DFT results

At the optB88-vdW level, a (010)-oriented surface of PtNi2 (space group Cmcm) (11.0 Å thick film) (remark: doubtful) shows an electron spin polarization in an energy window around EF of -63.97 %.
According to r²SCAN, Zn2Ge2Sb3P (space group C2) has a cell volume per atom of 26 Å^3/atom.
According to r²SCAN, Cr2FeGaN (space group P4/mmm) has a unit-cell parameter a of 3.960 angstrom.
At the r²SCAN+rVV10 level, a (10-10)-oriented surface of TlNO2 (thallous nitrite) (space group P3121) (15.9 Å thick film) (remark: doubtful: the cells may differ in a second way, such as a distortion that only some of them made, so their differences needn't come from the stated change) shows a theoretical Eg (direct) of 2.132 eV.
At the r²SCAN level, a (10-10)-oriented surface of Hf5In (space group P-62m) (14.1 Å thick film) shows an electronic DOS in a window of about ±0.2 eV centered on the Fermi energy of 0.943 states/eV per atom.
According to rev-vdW-DF2, Mn5Si3-type Zr5Si3 has an electronic DOS in a window of about ±0.4 eV centered on the Fermi energy of 0.531 states/eV per atom.
At the MACE-MPA-0+D3(BJ) (machine-learned potential) level, LaTaO4 (space group C2/c) shows an incompressibility of 134 GPa.
According to r²SCAN+D3(BJ), the (110) surface of SrTl (space group Pm-3m) (17.0 Å film) has an E_vac − EF of 2.9 eV.
At the sX-LDA level, Na2LiAu3C6 (space group R32) (remark: doubtful: it includes the strain energy of another functional's geometry) shows an excess enthalpy over a mechanical mixture of P-6m2 LiAuC2 and P-6m2 NaAuC2 of 2.574 meV atom⁻¹.
According to LDA, ZrPtGa (space group P-62c) has an electronic DOS in a window of about ±0.4 eV centered on the Fermi energy of 0.415 states/eV per atom.
When Mg2GeO4 (Fd-3m) is measured, a = 8.255 Å (spinel, high-pressure form) and the density is 4.389 g/cm³ (spinel, single crystal, 298 K). According to HSE06, spinel magnesium orthogermanate has a unit-cell parameter a of 8.241 angstrom, a density ρ of 4.397 g/cm³, a mean NN distance of 1.859 angstrom and an average distance from Ge to its 4 nearest neighbors of 1.777 angstrom.
At the r²SCAN+D3(BJ) level, TaNb2O6 (space group P42/mnm) shows a cell volume per atom of 12 Å^3/atom.
According to PBEsol+SOC, TiTa2 (space group I4/mmm) has a cell volume per atom of 17 Å^3/atom.
At the HSE06 level, Sc3GaO (space group Pmmm) shows a Debye temperature derived from elastic moduli of 350.9 K.
According to HSE06, a neutral Ga(In) center (site 3 of 3) in In3Ga2Al3As8 (space group Cm) (48-atom cell, chemical potentials of the pure elements) (remark: doubtful: it includes the strain energy of another functional's geometry) has a defect formation enthalpy ΔHf of -0.4 eV.
According to SOGGA, MgCdTeS (space group Cm) (remark: doubtful) has a directional harmonic mean hole mass ⟨1/mh*⟩⁻¹ of 0.601 m0.